Computed values

At the PBEsol level, Si3C2Ge (Cm) (-2.4% biaxial strain in the (001) plane) (remark: doubtful) shows a density of states within about 0.4 eV of the Fermi energy of 0.149 states/eV per atom, an energy difference ΔE with respect to the unstrained lattice of 12.24 meV/atom and an average in-plane stress (tensile positive) of -5.065 GPa.
At the PBEsol+D3(BJ) level, B2NP (P3m1, #156) (at 6 GPa) shows a density of states within about 0.4 eV of the Fermi energy of 0.236 states/eV per atom.
At the LDA level, W2VNbS4Se4 (P-6m2, #187) shows a density of states within about 0.4 eV of the Fermi energy of 0.429 states/eV per atom and a maximum local spin moment of 0.000 μ_B.
According to PBE+D3(BJ), MoW2SnS8 (P3m1, #156) has a density of states within about 0.4 eV of the Fermi energy of 0.078 states/eV per atom.